Formula; Space group; Case; Functional; Remark; Result
monoclinic Al2Cu3CoTi2; Pm; neutral missing titanium atom (next to 4 Al, 6 Cu and 4 Ti), supercell of 32 atoms; r2SCAN; -; D(E) averaged from about 0.4 eV below to about 0.4 eV above EF 0.595 states/eV per atom
rhombohedral NbNaO3; R3c; mercury substitutional on sodium, 1 of 8 replaced; SevenNet-0 (machine-learned potential); -; energy of substitution 3.52 eV
La6SnP2Se3; P-1; -; r2SCAN; -; "unit-cell edge length a 4.372 Å; b lattice parameter 8.764 Å; c lattice constant 9.787 Å"
(100)-oriented tetragonal MnSr2TeO6 surface; I4/m; film 5.6 angstroms in thickness; PBEsol; not the ground state; surface energy γ 0.40 J/m²
(100)-oriented tetragonal ordered Hg0.75Zn0.25Te surface; I-42m; film 16.0 angstroms in thickness; r2SCAN; -; ionization energy 5.30 eV
rhombohedral Pd6La2P; R-3m; -; r2SCAN; -; average volume per atom 18.5 Å3/atom
triclinic Mo9Ta2; P-1; -; PBEsol; doubtful: it relaxed to a cell whose proportions differ from the given one's by over 8%; E_form -0.10 eV per atom
(100)-oriented tetragonal PtLaMg surface; P4/nmm; film 4.2 angstroms in thickness; HSE06; -; D(E) averaged from about 0.2 eV below to about 0.2 eV above EF 0.510 states/eV per atom
(010)-oriented orthorhombic TiZr2N surface; Immm; film 6.1 angstroms in thickness; PBEsol; -; D(E) averaged from about 0.2 eV below to about 0.2 eV above EF 0.776 states/eV per atom
orthorhombic ordered In0.2Ga0.8P0.2As0.8; Imm2; -; PET-MAD-S 1.6 (machine-learned potential); without LO-TO splitting; ω_max(Γ) 345 cm⁻¹
trigonal CrTl2NaCl6; P-3m1; -; PBEsol+DMFT; -; computed Eg 2.54 eV
trigonal Cd2CaP2; P-3m1; sulfur substitutional on phosphorus, 8.33% S-doped; r2SCAN; -; "unit-cell edge length a 4.321 Å; c lattice constant 6.993 Å; average of the 7 shortest interatomic distances from the doping site 2.894 Å; change in cell volume per atom 0.602 %"